Calculated properties

rock-salt AlN by HSE06 => HSE06 lattice thermal conductivity in the a direction at 300 K from the phonon BTE 80.67 W/m·K, κ_L along b at 300 K (BTE, HSE06) 80.67 W/m·K, κ_L,c (300 K, BTE, HSE06) 80.67 W/m·K, Λ_50 at 300 K (phonon BTE, HSE06) 68.0 nm, isotropic average of κ_l at 300 K in the absence of isotopic disorder (HSE06 Boltzmann transport calculation) 80.72 W/m·K, 4-phonon scattering normalised by total scattering for heat-transporting modes at 300 K (phonon Boltzmann equation, HSE06 hybrid DFT) 5.4 % [experimental value: AlN (phase not stated): thermal conductivity = 180 W/(m K) (ceramic, sintered with 8% Y2O3, yttrium aluminate second phase)]
ScO (space group P63/mmc, No. 194) by r²SCAN => ρ 4.58 g/cm³, cohesion energy 6.57 eV/atom, density of states at the Fermi level 0.299 per eV per atom
Ga2TeSe2 (space group Imm2, No. 44) by HSE06+D3 => heat of formation -0.56 eV/atom
Sn3O4 (space group P42/mbc, No. 135), temperature: 900, bands: hse06, carriers: holes, doping: 19 by strained cells' levels (r2SCAN, without spin-orbit coupling) => deformation potential E_def of the valence band 2.7 eV
AlZn2LiS4 (space group I-4, No. 82) by HSE06 => calculated energy gap 4.04 eV
CsAlSn4Ge (space group I-4m2) by r²SCAN => K_0 37 GPa
SnSc3N (space group Pm-3m, No. 221), spin-orbit: if heavy by the Boltzmann equation for a metal (r2SCAN, scaled by Ziman's formula, with PBEsol's spin-orbit correction) => electrical resistivity due to phonon scattering at 77 K in the Ziman approximation, using r2SCAN with any correction for spin-orbit interaction 3.55 uOhm cm
RuPaGe (space group Cmcm, No. 63) by r²SCAN => average volume per atom 18.8 A^3/atom